compound	space group	system	theory	result	experiment
CuFeCl$_3$Br	#1	-	PBEsol	enthalpy of formation -0.7 eV atom⁻¹	-
Ru2CoPtNi2	P4mm	on the lattice of Fe2CoPtNi2	HSE06	net magnetization 0.4 μB/atom	-
HgMgTe$_2$	#160	-	GW (G0W0 from PBEsol)	calculated energy gap 0.7 eV	-
CoNi	R-3m	at 9 GPa	PBEsol	net magnetization 1.1 μB/atom	CoNi (Fm-3m) at ambient pressure: saturation moment per atom = 1.2 μB (extrapolated to 0 K and infinite field, magnetic induction)